First-principles data

Ge(111) surface with each topmost Ge atom bonded to one H atom, etch step (*Ge)GeH(OH)2 + HF(g) → *GeH + GeHF(OH)2(g) (HF breaking the last Ge-Ge back bond), simulation cell of 1.25 nm² by r2SCAN+rVV10 → Ge-F distance at the transition state (a bond that the reaction forms) 2.09 Å, Ge-H distance at the transition state (a bond that the reaction forms) 1.76 Å, scissile F–H bond length in the transition structure 1.34 Å, scissile Ge–Ge bond length in the transition-state geometry 2.85 Å, lower limit of the transition-state imaginary vibrational frequency 872 cm-1
rhombohedral LaAlO3 (R-3c, No. 167), F–Ca defect pair (F_O–Ca_La), ground-state configuration in each charge state by DD-r2SCAN (remark: rough, as the host's stress is far from linear; depends on the cell's size; not checked against measurements) → relaxation volume at charge +1, Fermi level at the top of the valence band -1.1 Å³, charge-state +1 relaxation volume, Fermi level pinned to the conduction band edge -2.5 Å³
gas-phase dissociation Co(EtCp)F → Co(EtCp) + F by ωB97M-V//ωB97X-D3(BJ) (remark: not checked against measurements) → BDE(0 K) 5.41 eV
the reaction Ru(CH2CHCHCH2)(PhEt)* → Ru(PhEt)* + CH2CHCHCH2* on Ru(10-15) precovered with 1.2 PhEt per nm², 1.69 nm² cell, PhEt: ethylbenzene by RPBE//rev-vdW-DF2 (remark: the barrier may be too high, as the path starts above the reactants' lowest state; the saddle has no imaginary mode on a rigid slab) → energy of the activated complex relative to the reactant in the gas phase -1.21 eV
α-cristobalite SiO2(101) surface with 4.9 single silanol groups per nm², band of the bend of OH bonded to Hf and Si (one mode per cell) at the reacting site after the step O-HfCl(OH)2* + H2O → O-Hf(OH)3* + HCl (earlier: HfCl4 binds at O-H and loses Cl as HCl, then H2O replaces the grafted group's Cl with OH, releasing HCl (twice)), in-plane cell area of 1.6 nm² by r2SCAN+rVV10 (remark: not checked against measurements; the product may have lower forms) → IR intensity per cell with the field normal to the surface 9.2 km/mol
La2O3(0001) (hexagonal phase, clean surface), C atom (bonded to 3 H and Si; one of 3 alike) of intact adsorbed SiMe3Cl, coverage = 0.83/nm2 by r2SCAN ΔSCF on r2SCAN+rVV10 geometries (remark: its lab check passed, but had no case like this; at best metastable, as a reacted form is lower; a little less sure, as it converged slowly) → binding energy E_b of the carbon 1s level with respect to the vacuum level of the surface without adsorbates (calibrated to one measured line) 289.35 eV
amorphous In-Ga-Zn oxide (In:Ga:Zn = 2:3:1), O atom (bonded to 1 In, 1 Ga and 1 Zn at 1.82 to 2.08 Å), defect-free, quenched sample 3 by DFT-r2SCAN (remark: such values missed their lab check; a learned potential made the glass) → C_Q (e²qQ/h) of ¹⁷O 4.49 MHz, quadrupole asymmetry parameter η 0.10
H2 on Al/Co-terminated CoAl(110) with 7.7 preadsorbed CH3 per nm², in-plane cell area 0.91 nm² by rev-vdW-DF2 (remark: it may split as it lands) → d_H–H of the adsorbed species 0.75 Å
polar-face SiO2/4H-SiC interface model 3, Si atom (bonded to 2 O at 1.64 to 1.67 Å, 1 C at 1.94 Å and 1 Si at 2.50 Å; 1.4 Å from the defect's centre; 1.3 Å into the amorphous SiO2 from the interface at the C face (000-1) of 4H-SiC) at an O vacancy (charge 0; 1.7 Å into the amorphous SiO2 from the interface at the C face (000-1) of 4H-SiC) in a stack by HSE06 ΔSCF (remark: atoms' shifts narrowly missed their lab check; one small model of the interface; the frozen core made Si's shifts 12% too large in test molecules; includes this model's interface dipole) → ΔBE(Si 2p) vs. the interior average of defect-free 4H-SiC 1.37 eV
β-Ga2O3, Se dopant on an O site (Se_O), O site of threefold coordination with two octahedrally coordinated Ga neighbors, +2 charge state, Se displaced off the site, without free-carrier scattering, defect density 1×10^20 cm^-3, orientation-averaged by HSE06 (partly with r2SCAN force constants) + T-matrix and Boltzmann transport (remark: the same calculation in r2SCAN missed its lab check on dopants that give free carriers; the defect's scattering is probably a little low) → lattice thermal conductivity at 300 K with defect scattering from force-constant changes only 12.5 W/(m K)
bare (111) surface of cubic bixbyite In2O3, surface O atom (bonded to Mo of the adsorbate; 3.4 Å above the adsorbate-free surface's top heavy atom) beside reacted MoF6 (split into F5MoO (with O from the slab, on In) and F (on In)), coverage = 0.56/nm2 by r2SCAN on r2SCAN+rVV10 geometries (remark: other products may be lower) → atoms-in-molecules (AIM) charge on O in the ground state -0.68 e
InGaZnO4 in the amorphous phase, H atom (neighbours Zn at 1.72 Å (which has 3 O), In at 1.99 Å (5 O); nearest O at 2.60 and 2.85 Å) at an O vacancy holding one H (charge 0; as H on metal; the missing O was bonded to 3 In and 1 Zn; nearest metals Zn at 1.8 Å, In at 2.2 Å, In at 2.4 Å, In at 2.4 Å and Ga at 3.7 Å) by HSE06 on r2SCAN geometries (remark: not checked against measurements; a learned potential made the glass; it may ionize in a larger cell; this form is never the stable one in HSE06) → isotropic ¹H HFCC 89 MHz, ¹H hyperfine coupling tensor principal component (smallest in magnitude) 83.0 MHz, second-strongest principal hyperfine coupling to the hydrogen-1 nucleus 84.0 MHz, ¹H HFCC (largest-magnitude principal component) 101 MHz
Ge monovacancy in the vicinity of the Si0.5Ge0.5(001)/SiO2 interface with Si0.5Ge0.5 epitaxially strained to Si, distance into Si0.5Ge0.5 from interface 1: 6.4 Å, first coordination shell of 2 Ge and 2 Si by DFT-HSE06 (remark: one site in one model; a nearby site is lower; a lower state of another sort isn't counted; this method missed its lab check) → ε_vert(0→-1) − E_VBM(Si0.5Ge0.5) 0.34 eV, lattice relaxation energy following the vertical 0 → -1 transition 0.15 eV, ε_vert(-1→0) − E_VBM(Si0.5Ge0.5) 0.04 eV, lattice relaxation energy following the vertical -1 → 0 transition 0.15 eV, ΔQ = (Σ m_i ΔR_i²)^½ between charge states 0 and -1 2.4 amu^½ Å
RhH(PF3)4 adsorbed on Rh(111) precovered with 5.7 NH per nm², 1.57 nm² cell by rev-vdW-DF2 (remark: this method missed its lab check on clean surfaces; an adsorbed state may be short-lived; it binds differently on the clean surface) → E_ads − E_ads(clean surface), positive if weaker 0.17 eV
amorphous indium gallium oxide with an atomic In:Ga ratio of 2:1, In atom (bonded to 5 O at 2.05 to 2.23 Å), defect-free quenched configuration #6 by HSE06 on r2SCAN geometries (remark: such values missed their lab check, which had only other elements; a learned potential made the glass; the sign means little, as η is near 1) → C_Q(¹¹⁵In) 278 MHz
Si(111), with one Cl on each top Si atom, etch step (*Si)2SiCl2 + Cl(g) → (*Si)SiCl3 + *Si• (Cl• breaking the Si-Si back bond; once the site has reacted with 1 Cl2), 1.15 nm² cell by r2SCAN+rVV10 (remark: this method missed its lab check on barriers; an adsorbed atom starts beneath the surface; includes the strain of a crowded layer; semilocal DFT tends to lower or remove radicals' barriers) → activation energy E_a, referenced to the adsorbed state 0.28 eV